OFR2 predicts that the Ir-Pt compound Ir7Pt in #225 has a near-Fermi-level density of states (DOS, window half-width ≈ 0.4 eV) of 1.105 states/eV per atom.

HSE12s predicts that Mo6PtAg in Pm-3 has a near-Fermi-level density of states (DOS, window half-width ≈ 0.4 eV) of 0.771 states/eV per atom.

PBEsol gives scandium incorporated on the yttrium sublattice in Mg-Y-Ti compound Mg6YTi in #123 (1 out of 4) (remark: doubtful) a near-Fermi-level density of states (DOS, window half-width ≈ 0.4 eV) of 0.838 states/eV per atom and a M_tot per cell of 7.321 μ_B.

HISS predicts that a neutral niobium vacancy in Nb-Cr-Co compound Nb2Cr3Co in #166 (24-site supercell) has a near-Fermi-level density of states (DOS, window half-width ≈ 0.4 eV) of 0.675 states/eV per atom.

optPBE-vdW predicts that a neutral tungsten vacancy (site 3 of 3) in hafnium titanium tungsten carbide (Hf3Ti2W3C4) in #156 (48-site supercell) has a near-Fermi-level density of states (DOS, window half-width ≈ 0.4 eV) of 0.744 states/eV per atom.

r2SCAN predicts that a neutral Co-on-Zn antisite in CoPd6Zn in P4/mmm (32-atom cell) (remark: doubtful: the run may have ended in a false, metastable or unconverged electronic or spin state) has a near-Fermi-level density of states (DOS, window half-width ≈ 0.4 eV) of 0.903 states/eV per atom and an electron spin polarization in an energy window around E_F of -33.89 %.

r2SCAN+rVV10 predicts that Pb substituting for Al in Ta6AlGe in Pm-3 (1 in 4) has a near-Fermi-level density of states (DOS, window half-width ≈ 0.4 eV) of 0.945 states/eV per atom.

PBEsol predicts that MgScIr4Ga2 in P4/mmm has a near-Fermi-level density of states (DOS, window half-width ≈ 0.4 eV) of 0.196 states/eV per atom, a G_H of 101.9 GPa, a VRH-averaged elastic modulus E of 263.4 GPa, a C11 of 356.4 GPa, a C12 of 121.2 GPa and a C13 of 158.0 GPa.

PBEsol gives the Co-Ni compound Co5Ni4 in #139 a near-Fermi-level density of states (DOS, window half-width ≈ 0.4 eV) of 1.101 states/eV per atom, an electron spin polarization in an energy window around E_F of -59.44 % and a largest local magnetic moment (spin contribution) of 1.675 μ_B.

PBEsol predicts that a neutral bismuth vacancy (5-fold site) in Sr2Pd4GeBi3 in #115 (30-site supercell) has a near-Fermi-level density of states (DOS, window half-width ≈ 0.4 eV) of 0.554 states/eV per atom.

rVV10 predicts that the neutral hydrogen interstitial in Pt4SSe7 in #156 (36-site supercell) has a near-Fermi-level density of states (DOS, window half-width ≈ 0.4 eV) of 0.273 states/eV per atom.

LDA predicts that gallium incorporated on the germanium sublattice (site 2 of 4) in tin germanide (Sn3Ge4) in #166 (1 out of 24) has a near-Fermi-level density of states (DOS, window half-width ≈ 0.4 eV) of 0.119 states/eV per atom.

PBEsol gives the Ir-Cu compound Ir3Cu2 in #166 a near-Fermi-level density of states (DOS, window half-width ≈ 0.4 eV) of 0.880 states/eV per atom.

HSE06 gives a neutral tin vacancy (site 1 of 5) in Au-Ag-Sn compound Au6AgSn5 in #6 (24-site supercell) a near-Fermi-level density of states (DOS, window half-width ≈ 0.4 eV) of 0.318 states/eV per atom.

PBEsol predicts that hafnium incorporated on the zirconium sublattice in Zr-Hg compound ZrHg in #123 (1 out of 16) has a near-Fermi-level density of states (DOS, window half-width ≈ 0.4 eV) of 0.925 states/eV per atom.

BEEF-vdW predicts that In substituting for Zn in Co3ZnC in R-3m (1 in 7) has a near-Fermi-level density of states (DOS, window half-width ≈ 0.4 eV) of 0.937 states/eV per atom, an electron spin polarization in an energy window around E_F of -26.22 %, a M_tot per cell of 6.869 μ_B and a largest local magnetic moment (spin contribution) of 0.427 μ_B.